First-principles data

Task: estimate the harmonic transition-state theory on RPBE//rev-vdW-DF2 result for CH$_3$CH$_2$CH$_3$_ads → CH$_3$CH$_2$CH$_2$_ads + H_ads on silicon-terminated TaSi$_2$(10$\bar{1}$2) (remark: the reactant is unbound in this method, so this means little).
Answer: log₁₀ of the forward rate constant k$_f$ (s⁻¹) at 200 °C -3.6, log₁₀ of the forward rate constant k$_f$ (s⁻¹) at 300 °C -1.0 and log₁₀ of the forward rate constant k$_f$ (s⁻¹) at 400 °C 0.8